Calculated properties

Crystal  Method  Remark  Result
amorphous Sb38Ge30Te21Se11  r²SCAN+rVV10  a learned potential made the glass  density 5.659 g/cm³; Young's modulus 31.2 GPa; mean coordination 3.10; mean bond length 2.708 Å; formation energy 0.0531 eV/atom
melt-quenched amorphous silicon zirconium aluminum lanthanum oxide (Zr/(Si+Zr+Al+La) = 0.24, Al/(Si+Zr+Al+La) = 0.18, La/(Si+Zr+Al+La) = 0.17)  r²SCAN+rVV10  a learned potential made the glass  density 3.940 g/cm³; Young's modulus 88.2 GPa; mean coordination of the cations 5.03; mean bond length 2.001 Å; formation energy -3.31 eV/atom
melt-quenched amorphous silicon zirconium boron phosphorus oxide (Zr/(Si+Zr+B+P) = 0.19, B/(Si+Zr+B+P) = 0.16, P/(Si+Zr+B+P) = 0.06)  r²SCAN+rVV10  a learned potential made the glass  density 2.710 g/cm³; Young's modulus 56.5 GPa; mean coordination of the cations 4.13; mean bond length 1.692 Å; formation energy -2.97 eV/atom
melt-quenched amorphous Se-Sb (11 at.% Sb, balance Se)  r²SCAN+rVV10  a learned potential made the glass  density 4.496 g/cm³; Young's modulus 13.6 GPa; mean coordination 2.16; mean bond length 2.456 Å; formation energy 0.0314 eV/atom
melt-quenched amorphous IGTO (Sn:In:Ga = 38:36:26)  r²SCAN+rVV10  a learned potential made the glass  density 6.412 g/cm³; Young's modulus 116 GPa; mean coordination of the cations 5.52; mean bond length 2.064 Å; formation energy -1.83 eV/atom
melt-quenched amorphous hafnium strontium titanium aluminum oxide (Sr/(Hf+Sr+Ti+Al) = 0.13, Ti/(Hf+Sr+Ti+Al) = 0.08, Al/(Hf+Sr+Ti+Al) = 0.07)  r²SCAN+rVV10  a learned potential made the glass  density 8.017 g/cm³; Young's modulus 131 GPa; mean coordination of the cations 6.24; mean bond length 2.152 Å; formation energy -3.64 eV/atom
melt-quenched amorphous Ti-Hf-O (cation ratio Ti:Hf = 61:39)  r²SCAN+rVV10  a learned potential made the glass  density 6.252 g/cm³; Young's modulus 135 GPa; mean coordination of the cations 5.97; mean bond length 2.010 Å; formation energy -3.47 eV/atom
amorphous Sb31As6Si6Se57  r²SCAN+rVV10  a learned potential made the glass  density 4.799 g/cm³; Young's modulus 16.6 GPa; mean coordination 2.58; mean bond length 2.564 Å; formation energy -0.205 eV/atom
amorphous Nb61Si39 oxide  r²SCAN+rVV10  a learned potential made the glass  density 3.351 g/cm³; Young's modulus 49.8 GPa; mean coordination of the cations 4.83; mean bond length 1.833 Å; formation energy -2.85 eV/atom
a-Zr-Ta-Fe (20 at.% Ta and 7 at.% Fe, balance Zr)  r²SCAN  a learned potential made the glass  density 8.284 g/cm³; mean coordination 12.4; mean bond length 3.123 Å; formation energy 0.154 eV/atom
melt-quenched amorphous SiBAlON (34.4 at.% Si, 2.3 at.% B, 1.9 at.% Al, 33.7 at.% O and 27.6 at.% N)  r²SCAN+rVV10  a learned potential made the glass  density 2.648 g/cm³; Young's modulus 141 GPa; mean coordination of the cations 3.93; mean bond length 1.681 Å; formation energy -1.99 eV/atom
melt-quenched amorphous Se-Te-Sb-Ge (32 at.% Te, 17 at.% Sb and 5 at.% Ge, balance Se)  r²SCAN+rVV10  a learned potential made the glass  density 5.184 g/cm³; Young's modulus 17.2 GPa; mean bond length 2.632 Å; formation energy -0.0537 eV/atom